Simulation summary

the InSTe (110) surface (space group P2_1/c) was studied in r2SCAN+rVV10, where its γ_surf equals 0.5 J/m2.

Within r²SCAN, the AlFe2Mo (110) surface (space group Fm-3m) is found to have a γ_surf of 2.3 J/m2.

Within HSE06, Ca6Mg7H26 (space group C2/m) is found to have a calculated E_g of 3.8 eV.

Ni5YZn7 (space group Imm2) was studied in r²SCAN, where its formation enthalpy equals -0.3 eV per atom.

CaGeO5Zr (space group P-1) was studied in r²SCAN, where its formation enthalpy equals -3.0 eV per atom.

Within r²SCAN, As2Nb (space group C2/m) is found to have a ρ of 7.38 g/cm3, a ΔE vs. competing phases of -80 meV per atom, a crystal binding energy relative to isolated atoms of 4.67 eV per atom and a density of states at the Fermi level of 0.07 per eV per atom. Measurements on it find a density of 7.41 g/cm³ (monoclinic).

Within r²SCAN, the Ga2S3 (10-11) surface (space group R-3c) is found to have a γ_surf of 0.2 J/m2.

Fe4Ni5 (space group I4/mmm) was studied in r²SCAN, where its ρ equals 8.60 g/cm3, its ΔE vs. competing phases equals 17 meV per atom, its crystal binding energy relative to isolated atoms equals 4.75 eV per atom and its density of states at the Fermi level equals 0.61 per eV per atom.